First-principles data

Ca2MgNi2 [Immm] / BEEF-vdW / softest optical mode frequency at q = 0 (negative if unstable): 123.3 cm^-1
CdZn4Se4Te [R3m], at 1 GPa / Stillinger-Weber (force field) (remark: without LO-TO splitting) / highest Γ-point phonon frequency: 331 cm^-1